Simulation summary

compound & space group & case & method & remark & result \\
\hline
monoclinic HfO2 & P21/c & Ba on Hf's site next to F on O's site, charge 0, spin 1/2, on the O site with 3 Hf at a mean 2.08 Å, about C1 symmetry, nucleus: Ba with 1 F at 2.40 Å and 7 O at 2.40 to 3.25 Å, part of the defect, 4.43 Å from the atom with the most spin & HSE & this charge is never the stable one; the isotropic part lacks core polarization & isotropic ¹³⁷Ba hyperfine coupling a 84.4 MHz; anisotropic ¹³⁷Ba hyperfine parameter b (A∥ = a + 2b) 27.6 MHz \\
the gas-phase ligand exchange Rh(hfac)(CO)2 + SiH(CH3)3 → RhH(CO)2 + Si(CH3)3(OC(CF3)(CHC(CF3)(O))) & - & hfac: hexafluoroacetylacetonate & r²SCAN-D4//ωB97X-D3(BJ) & not checked against measurements; the saddle lies below the separated products & H(TS) − H(separated reactants) at 298 K on the singlet (S = 0) surface 98.8 kJ/mol \\
amorphous In-Ga-Zn-O (In:Ga:Zn = 4:1:1) & - & O atom (bonded to 2 In, 1 Ga and 1 Zn; 3.11 Å from the defect) at an O vacancy (charge 0; the missing O was bonded to 2 In and 1 Ga; nearest metals Ga at 1.6 Å, In at 1.8 Å, In at 2.5 Å, In at 3.3 Å and In at 3.5 Å) & r²SCAN & not checked against measurements; a learned potential made the glass; with the core hole its sign may differ & initial-state O 1s core-level shift (CLS) from the mean O binding energy in the defect-free film -0.08 eV; defect-induced initial-state shift in the O 1s binding energy of the same atom -0.15 eV \\
bare (111)-oriented rhodium surface & - & ordered monolayer of the carboxylic acid C3H6O2 (R-COOH → RCOO* + ½ H2, R = ethyl), coverage 4.6 molecules nm⁻², 2 per surface cell & BEEF-vdW on rev-vdW-DF2 geometries & not checked against measurements & reaction energy per molecule relative to the uncoated surface and gas-phase molecules (negative = favorable) -0.67 eV; WF of the uncoated surface 5.36 eV \\
a Si dangling bond (backed by three O) near the interface of SiO2 on Si0.75Ge0.25(001) strained to Si & - & 3.6 Å into the amorphous SiO2 from interface 2, total charge 0, reaction: Si-H + NH3 → Si-NH2 + H2 & HSE & one path at one site in one model; an end point may not be fully relaxed; the reactants have a lower arrangement; the products have a lower arrangement; not checked against measurements & energy difference between final and initial states, E_f − Ei -0.24 eV \\
sphalerite-structure Al0.75Sc0.25N:(Mg,Zr) with 4.17 at.% Mg and 4.17 at.% Zr relative to all cations & - & fully relaxed Al32Sc12Zr2Mg2N48 supercell, one special quasi-random structure & r²SCAN+rVV10 & - & Al effective coordination number 4.0; average bond length of Al 1.911 Å; Sc effective coordination number 4.0; average bond length of Sc 2.067 Å; Mg effective coordination number 4.0; average bond length of Mg 2.054 Å \\
amorphous SiO2 with free surface OH in reconstructed form, with HF added at 5.5 per nm² & - & recoil ejection of SiF2 from the surface, centre-of-mass kick of 19.89 eV on SiF2 along the outward normal, anchored by 2 Si-O bonds, Si 2.10 Å under the highest atom, 1.45 nm² cell, 0 K, one trajectory, fragment defined as the kicked atoms plus attached ligands, excluding any that came off & r²SCAN molecular dynamics & a learned potential made the glass & retarding force on the leaving fragment at 7.09 fs 6.28 eV/Å; retarding force on the leaving fragment at 14.27 fs 6.99 eV/Å; retarding force on the leaving fragment at 22.92 fs 6.82 eV/Å; retarding force on the leaving fragment at 32.37 fs 4.96 eV/Å; retarding force on the leaving fragment at 44.34 fs 3.73 eV/Å; retarding force on the leaving fragment at 57.84 fs 3.16 eV/Å \\
A-type La2O3 & - & pair made of an Al atom occupying a La lattice site and a F atom occupying an O lattice site, charge 0, spin 1/2, on the O site with 6 La at a mean 2.73 Å, about C1 symmetry, nucleus: La with 7 O at 2.33 to 2.74 Å, 3.86 Å from the atom with the most spin & DD-PBE0 on HSE06 geometries & the cell is far too small for this state & N↑ − N↓ in the atom's Voronoi cell 0.005 electrons \\
nitrogen dangling bond with three Ga neighbours plus an added F atom, near the interface of an Al2SiO5 on GaN(0001) stack & - & 1.2 Å from the Al2SiO5/N-face GaN(000-1) interface (interface 2), on the GaN side & HISS & one site in one model; a metastable level in HSE06; a lower structure may be missing; the passivant doesn't stay bonded at the defect; the defect moves or rebonds away from this site; the carrier is trapped on other atoms nearby; its depth differs with its charge; the same calculation in HSE06 missed its lab check & +1/-1 CTL relative to the GaN VBM 1.10 eV \\
Zr solute at the (11-23)[1-100] symmetrical tilt grain boundary in hcp Ru & - & one solute per 0.83 nm² of GB, occupying the most loosely packed Ru site & r²SCAN & this method missed its lab check & solute binding energy relative to a substitutional site in bulk Ru, negative if bound -1.60 eV \\
transition state of the gas-phase reaction Hf(CH3O)(MeCp)2(CH3) + HOSiH2OSiH2OH → Hf(OSiH2OSiH2OH)(MeCp)2(CH3) + CH3OH & - & singlet path; path: proton relay through the neighboring OH; second reactant: a molecular model of a pair of neighbouring silanols; surface modeled: silica & ωB97X-D3(BJ) & - & interatomic distance R(Hf-O) of the cleaving bond 2.27 Å; Mayer bond order (MBO) of the Hf–O bond being broken 0.43; H-O distance (shorter breaking bond) 1.01 Å; H-O Mayer bond order (shorter breaking bond) 0.76; H-O distance (longer breaking bond) 1.20 Å; H-O Mayer bond order (longer breaking bond) 0.51 \\
the reaction SiCl* → Cl* + Si* on Si-terminated NbSi2(10-12) precovered with 3.9 N per nm² & - & 1.53 nm² cell & RPBE//rev-vdW-DF2 & the layer has a lower arrangement that the search missed; the surface itself rearranges; the search may have missed a lower arrangement of the layer & TS energy shift, covered minus clean surface, gas-referenced 0.01 eV \\